First-principles data

clean Cu(111), TiBr4 adsorbed on a full inhibitor layer of butanethiol (bound by BuSH → C4H9S* + ½ H2; 6.1 per nm²), 1.48 nm² slab cell, gas phase at 10 Pa by transition-state theory on r2SCAN+rVV10 (remark: not checked against measurements; with estimated vibrations) => log10 of the equilibrium fractional coverage by the intact molecule, ignoring reactions (400 °C) -9.6
dried amorphous SiO2, with strained, exposed Si and 1.4 free OH per nm², tricarbonyl(trimethylenemethane)ruthenium adsorbed on a full inhibitor layer of (dimethylamino)trimethylsilane (bound by SiMe3(NMe2) → SiC3H9* + C2H6N*; 0.7 per nm²), 1.45 nm² cell by transition-state theory on rev-vdW-DF2//r2SCAN+rVV10 (remark: not checked against measurements; one patch of a glass that a learned potential made; the slab has a lower form; with estimated vibrations) => Arrhenius activation energy of molecular desorption (250 °C) 0.47 eV, log10 of the rate constant of molecular desorption in s⁻¹ (150 °C) 11.9, log10 of the rate constant of molecular desorption in s⁻¹ (250 °C) 13.0